We ran r2SCAN on an In atom (neighbours O at 2.06, 2.19, 2.27, 2.38 and 2.54 Å; H at 1.75 Å; nearest metal Zn at 3.09 Å; 1.75 Å from the defect) at interstitial H (charge -1; as H on metal; nearest metals In at 1.8 Å, Zn at 2.0 Å, Zn at 2.5 Å, Ga at 3.2 Å and Zn at 3.2 Å) in amorphous InGaZnO4 generated with a cooling rate of 270 K/ps (remark: such values missed their lab check, which had only other elements; a learned potential made the glass; usually not the lowest form at this charge; includes a lasting rearrangement of the glass) and found that its ¹¹⁵In C_Q is -482 MHz and its quadrupolar asymmetry parameter η_Q is 0.20.